When a surface O atom (bonded to 2 Hf; accepting an H bond from O; 0.9 Å below the adsorbate-free surface's top heavy atom) beside the adsorbed product of the step O-H* + O-HfCl3* → (O)2HfCl2* + HCl (earlier: HfCl4 binds at O-H and loses Cl as HCl) on hydroxylated (001) face of monoclinic-phase HfO₂ bearing 7.6 bridging OH groups per square nanometer (adsorbate coverage of 0.95 per nm²) is calculated with r²SCAN on r²SCAN+rVV10 geometries (remark: the product may have lower forms), the ground-state Bader charge of O is -1.26 e and the Bader charge of O with the core hole (hole charge included) is -0.76 e.
When the complex formed by a Ge substitutional on Al and a C substitutional on Al in sapphire (Al₂O₃) (charge state 0) is calculated with r2SCAN, the 2-atom average of the O net atomic charge (Bader) at 5.7 Å from the defect center is -1.67 e.
When an O atom (in C4H10O2Sb; bonded to C and Sb; accepting an H bond from O) of the adsorbed product of the step O-H* + Sb(OEt)3 → O-Sb(OEt)2* + EtOH on α-cristobalite SiO2(101) with 4.9 single silanols per nm² (coverage 0.61 per nm²) is calculated with r²SCAN on r²SCAN+rVV10 geometries (remark: the product may have lower forms), the ground-state Bader charge of O is -1.19 e.
We ran r2SCAN on the complex formed by H in an interstitial position and a Ta substitutional on Hf in HfZrO₄ (space group Pc, #7) (polar orthorhombic phase, Hf and Zr in alternate (001) planes, charge -2, atom: O with 2 Zr at 2.16 to 2.29 Å, 1 Hf at 2.23 Å and 1 Ta at 2.27 Å, 2.3 Å from the defect) and found that its ground-state Bader charge of O is -1.33 e and its Bader charge difference Δq of O (defective minus pristine crystal) is 0.01 e.
When the complex formed by the O self-interstitial and an Y substitutional on La in A-type La₂O₃ (charge -2, on the O site with 4 La at 2.37 to 2.45 Å, atom: O with 4 La at 2.26 to 3.06 Å and 4 O at 2.69 to 2.85 Å, part of the defect) is calculated with r2SCAN, the ground-state Bader charge of O is -1.33 e.